Simulation summary

Ba2TbSbO6(110) surface [No. 225], thickness t = 8.9 Å | HSEsol | EA: 2.91 eV